Simulation summary

Formula; Symmetry; Functional; Remark; Hole eff. mass (directional harmonic avg.) [m_0]
ordered Cs0.5K0.5Br; Fm-3m, no. 225; WC+SOC; doubtful; 1.116